{"formula": "WSSe", "case": "nanosheet, 2L, θ = 180°, S atop W", "xc": "HSE06", "remark": "doubtful", "E_vac − E_CBM [eV]": 3.16}
{"formula": "MoS2", "case": "nanosheet, bilayer, 180° twist, S above a hollow site", "xc": "LDA", "E_vac − E_CBM [eV]": 4.43}